Relaxed structures from a DFT study of EtSH adsorbed on bare InAs(110)

They can include metastable forms and reference structures, such as a clean host or a free molecule. Learned potentials proposed many of the starting structures, and made any amorphous part.

A slab (As30C2H6In30S), relaxed in r2SCAN+rVV10 with the first 24 atoms held:
69
Lattice="12.9027 0 0 0 12.1648 0 0 0 30" pbc="T T F"
As 2.15 1.718 5.001
As 6.451 1.719 5
As 10.752 1.718 5.001
As 2.151 7.801 5
As 6.451 7.801 5
As 10.752 7.801 5
In 0 0.429 5.724
In 4.301 0.43 5.723
In 8.601 0.43 5.723
In 0 6.512 5.723
In 4.301 6.512 5.723
In 8.602 6.512 5.723
In 2.15 3.001 7.326
In 6.451 3 7.326
In 10.753 3.001 7.326
In 2.151 9.083 7.326
In 6.451 9.083 7.326
In 10.752 9.083 7.326
As 0 4.536 7.421
As 4.301 4.535 7.42
As 8.602 4.535 7.42
As 0 10.617 7.421
As 4.301 10.618 7.421
As 8.602 10.618 7.421
As 2.149 1.543 9.558
As 6.452 1.548 9.562
As 10.75 1.552 9.565
In 0 6.076 9.569
In 4.305 6.083 9.565
In 8.604 6.075 9.567
As 2.15 7.626 9.558
As 6.457 7.628 9.56
As 10.753 7.629 9.565
In 4.303 12.161 9.56
In 8.602 12.161 9.565
In 12.897 12.163 9.562
As 0.009 4.539 11.724
As 8.597 4.538 11.719
As 4.302 4.561 11.705
As 0.009 10.609 11.696
As 4.309 10.591 11.684
As 8.588 10.614 11.704
In 2.172 3.013 11.775
In 6.436 3.014 11.785
In 10.754 3.014 11.795
In 6.449 9.047 11.815
In 2.159 9.062 11.8
In 10.747 9.095 11.794
In 4.322 0.395 13.37
In 8.614 0.429 13.392
In 12.89 0.419 13.384
In 8.584 6.521 13.417
In 12.895 6.54 13.4
In 4.286 6.371 13.606
As 2.167 1.682 14.083
As 6.45 1.709 14.108
As 10.759 1.725 14.125
As 2.142 7.815 14.12
As 6.437 7.796 14.136
As 10.74 7.812 14.121
H 4.202 3.536 15.157
H 1.885 4.514 15.42
S 4.236 4.721 15.809
C 2.477 4.749 16.307
H 2.286 5.788 16.579
H 2.397 2.763 17.144
C 2.193 3.791 17.445
H 1.139 3.858 17.722
H 2.797 4.026 18.321

A slab (As30C2H6In30S), relaxed in r2SCAN+rVV10 with the first 24 atoms held:
69
Lattice="12.9027 0 0 0 12.1648 0 0 0 30" pbc="T T F"
As 2.15 1.718 5.001
As 6.451 1.719 5
As 10.752 1.718 5.001
As 2.151 7.801 5
As 6.451 7.801 5
As 10.752 7.801 5
In 0 0.429 5.724
In 4.301 0.43 5.723
In 8.601 0.43 5.723
In 0 6.512 5.723
In 4.301 6.512 5.723
In 8.602 6.512 5.723
In 2.15 3.001 7.326
In 6.451 3 7.326
In 10.753 3.001 7.326
In 2.151 9.083 7.326
In 6.451 9.083 7.326
In 10.752 9.083 7.326
As 0 4.536 7.421
As 4.301 4.535 7.42
As 8.602 4.535 7.42
As 0 10.617 7.421
As 4.301 10.618 7.421
As 8.602 10.618 7.421
In 4.304 0.001 9.566
As 2.149 1.544 9.558
As 6.457 1.546 9.561
As 10.753 1.548 9.565
In 4.303 6.079 9.559
In 8.601 6.078 9.564
In 12.897 6.081 9.562
As 2.149 7.625 9.558
As 6.451 7.63 9.561
As 10.749 7.634 9.565
In 0 12.158 9.568
In 8.603 12.158 9.568
As 0.008 4.527 11.696
As 4.308 4.509 11.685
As 8.586 4.532 11.705
As 0.007 10.622 11.723
As 4.301 10.644 11.704
As 8.596 10.621 11.72
In 2.158 2.98 11.799
In 6.448 2.965 11.817
In 10.745 3.013 11.794
In 2.171 9.096 11.774
In 6.435 9.097 11.785
In 10.753 9.097 11.794
In 8.582 0.439 13.418
In 12.893 0.459 13.399
In 4.321 6.479 13.37
In 8.612 6.512 13.392
In 12.889 6.503 13.384
In 4.283 0.289 13.607
As 2.14 1.734 14.12
As 6.434 1.713 14.137
As 10.738 1.73 14.121
As 2.166 7.766 14.083
As 6.449 7.793 14.109
As 10.757 7.808 14.124
H 4.172 9.614 15.149
H 1.87 10.614 15.425
S 4.224 10.797 15.805
C 2.468 10.842 16.31
H 2.288 11.883 16.584
H 2.371 8.856 17.147
C 2.179 9.886 17.449
H 1.126 9.963 17.73
H 2.788 10.115 18.323

A slab (As30C2H6In30S), relaxed in r2SCAN+rVV10 with the first 24 atoms held:
69
Lattice="12.9027 0 0 0 12.1648 0 0 0 30" pbc="T T F"
As 2.15 1.718 5.001
As 6.451 1.719 5
As 10.752 1.718 5.001
As 2.151 7.801 5
As 6.451 7.801 5
As 10.752 7.801 5
In 0 0.429 5.724
In 4.301 0.43 5.723
In 8.601 0.43 5.723
In 0 6.512 5.723
In 4.301 6.512 5.723
In 8.602 6.512 5.723
In 2.15 3.001 7.326
In 6.451 3 7.326
In 10.753 3.001 7.326
In 2.151 9.083 7.326
In 6.451 9.083 7.326
In 10.752 9.083 7.326
As 0 4.536 7.421
As 4.301 4.535 7.42
As 8.602 4.535 7.42
As 0 10.617 7.421
As 4.301 10.618 7.421
As 8.602 10.618 7.421
In 4.297 0.006 9.561
As 6.453 1.546 9.56
As 2.147 1.552 9.565
As 10.753 1.55 9.566
In 0.001 6.077 9.565
In 4.3 6.074 9.564
In 8.607 6.077 9.564
As 2.151 7.626 9.559
As 6.453 7.622 9.556
As 10.755 7.631 9.564
In 0.001 12.162 9.567
In 8.604 12.162 9.565
As 0.015 4.529 11.705
As 4.302 4.519 11.703
As 8.59 4.528 11.705
As 0.009 10.624 11.718
As 4.297 10.642 11.69
As 8.599 10.618 11.712
In 2.161 2.972 11.822
In 6.442 2.973 11.809
In 10.757 3.013 11.797
In 2.166 9.094 11.781
In 6.431 9.1 11.767
In 10.757 9.098 11.79
In 0.023 0.439 13.42
In 8.617 0.443 13.397
In 4.283 6.5 13.383
In 8.628 6.512 13.385
In 12.9 6.514 13.386
In 4.308 0.267 13.608
As 2.171 1.714 14.139
As 6.461 1.706 14.124
As 10.765 1.724 14.121
As 2.149 7.804 14.113
As 6.449 7.781 14.084
As 10.759 7.813 14.123
H 5.036 9.684 15.078
S 4.293 10.654 15.687
H 6.468 11.579 16.135
H 4.809 1.154 16.836
C 5.618 11.313 16.763
H 5.908 10.504 17.433
C 5.093 0.352 17.521
H 4.227 0.094 18.13
H 5.874 0.739 18.178

A slab (As30C2H6In30S), relaxed in r2SCAN+rVV10 with the first 24 atoms held:
69
Lattice="12.9027 0 0 0 12.1648 0 0 0 30" pbc="T T F"
As 2.15 1.718 5.001
As 6.451 1.719 5
As 10.752 1.718 5.001
As 2.151 7.801 5
As 6.451 7.801 5
As 10.752 7.801 5
In 0 0.429 5.724
In 4.301 0.43 5.723
In 8.601 0.43 5.723
In 0 6.512 5.723
In 4.301 6.512 5.723
In 8.602 6.512 5.723
In 2.15 3.001 7.326
In 6.451 3 7.326
In 10.753 3.001 7.326
In 2.151 9.083 7.326
In 6.451 9.083 7.326
In 10.752 9.083 7.326
As 0 4.536 7.421
As 4.301 4.535 7.42
As 8.602 4.535 7.42
As 0 10.617 7.421
As 4.301 10.618 7.421
As 8.602 10.618 7.421
In 12.898 0.005 9.562
As 2.15 1.546 9.559
As 6.449 1.549 9.566
As 10.746 1.549 9.563
In 4.307 6.079 9.562
In 8.602 6.076 9.565
In 12.9 6.08 9.561
As 2.153 7.623 9.556
As 6.454 7.633 9.566
As 10.75 7.628 9.56
In 4.3 12.159 9.569
In 8.6 12.16 9.568
As 4.29 4.527 11.7
As 8.617 4.532 11.708
As 12.894 4.519 11.692
As 4.292 10.623 11.723
As 8.605 10.623 11.718
As 12.899 10.636 11.69
In 2.136 2.984 11.8
In 6.458 3.014 11.796
In 10.758 2.968 11.821
In 2.13 9.096 11.771
In 6.449 9.099 11.794
In 10.762 9.094 11.784
In 8.627 0.438 13.42
In 4.313 0.46 13.399
In 4.318 6.506 13.384
In 8.594 6.517 13.392
In 12.873 6.491 13.377
In 0.02 0.27 13.595
As 2.156 1.728 14.115
As 6.468 1.728 14.123
As 10.779 1.707 14.137
As 2.134 7.768 14.082
As 6.447 7.811 14.125
As 10.749 7.806 14.116
H 0.782 9.733 15.178
H 2.997 10.909 15.573
S 0.02 10.714 15.736
H 1.336 0.341 16.609
C 2.678 10.808 16.613
C 1.317 11.436 16.824
H 2.671 9.745 16.852
H 3.414 11.305 17.248
H 0.965 11.294 17.845
